First-principles data

monoclinic Ca₂Mg₂As₃ in C2/m by r2SCAN => As–As nearest-neighbor distance 2.52 Å, Mg–As nearest-neighbor distance 2.60 Å, Ca–As nearest-neighbor distance 2.96 Å
Tl8TeCl6 in R-3 by r2SCAN+rVV10 => Tl–Cl nearest-neighbor distance 3.04 Å, Tl–Te nearest-neighbor distance 3.25 Å
ScAmSe3 in Cmcm by r2SCAN => Sc–Se nearest-neighbor distance 2.63 Å, Am–Se nearest-neighbor distance 2.91 Å
monoclinic C₂H₇Cl₂MnNO₂ in C2/c by r2SCAN+U+rVV10 => N–H nearest-neighbor distance 1.02 Å, H–C nearest-neighbor distance 1.09 Å, C–O nearest-neighbor distance 1.26 Å, Mn–O nearest-neighbor distance 2.13 Å, H–Cl nearest-neighbor distance 2.24 Å, Mn–Cl nearest-neighbor distance 2.51 Å
MgMnIr2 in P4/mmm by r2SCAN => Mg–Ir nearest-neighbor distance 2.64 Å, Mn–Ir nearest-neighbor distance 2.64 Å
orthorhombic C₄H₅BK₂O₇ in P2₁2₁2₁ by r2SCAN+rVV10 => H–O nearest-neighbor distance 1.00 Å, H–C nearest-neighbor distance 1.08 Å, C–O nearest-neighbor distance 1.26 Å, B–O nearest-neighbor distance 1.37 Å, K–O nearest-neighbor distance 2.67 Å
tetragonal HfZr₂Au₄Sn₄ in I4̄2m by r2SCAN => Hf–Au nearest-neighbor distance 2.71 Å, Au–Sn nearest-neighbor distance 2.76 Å, Zr–Au nearest-neighbor distance 2.78 Å
monoclinic Ni₅Rh₅Ir₂ in C2/m by r2SCAN => Ni–Ni nearest-neighbor distance 2.57 Å, Ni–Ir nearest-neighbor distance 2.58 Å, Ni–Rh nearest-neighbor distance 2.58 Å, Rh–Ir nearest-neighbor distance 2.59 Å
AuNb8Se20 in C2/m by r2SCAN+rVV10 => Se–Se nearest-neighbor distance 2.36 Å, Au–Se nearest-neighbor distance 2.47 Å, Nb–Se nearest-neighbor distance 2.55 Å
rhombohedral Hf₈Zr₃ in R3̄m by r2SCAN => Hf–Hf nearest-neighbor distance 3.14 Å, Zr–Zr nearest-neighbor distance 3.18 Å
tetragonal Ce₃V₂N₆ in I4/mmm by r2SCAN => V–N nearest-neighbor distance 1.84 Å, Ce–N nearest-neighbor distance 2.40 Å
monoclinic Ba₃LuSb₃ in C2/c by r2SCAN+rVV10 => Lu–Sb nearest-neighbor distance 3.01 Å, Ba–Sb nearest-neighbor distance 3.32 Å
hexagonal Ta₄AuC₂P in P6̄m2 by r2SCAN => Ta–C nearest-neighbor distance 2.17 Å, Ta–P nearest-neighbor distance 2.54 Å, Ta–Au nearest-neighbor distance 2.88 Å
orthorhombic ordered Ba₀.₅Ca₀.₅SnO₃ in Pmn2₁ by r2SCAN => Sn–O nearest-neighbor distance 2.06 Å, Ca–O nearest-neighbor distance 2.44 Å, Ba–O nearest-neighbor distance 2.61 Å
Mo2Mn3Co in R-3m by r2SCAN => Mn–Co nearest-neighbor distance 2.39 Å, Mn–Mn nearest-neighbor distance 2.39 Å, Mo–Mn nearest-neighbor distance 2.80 Å
orthorhombic AgZn₁₄Ga in Amm2 by r2SCAN => Zn–Zn nearest-neighbor distance 2.61 Å, Ag–Ga nearest-neighbor distance 2.62 Å, Zn–Ga nearest-neighbor distance 2.62 Å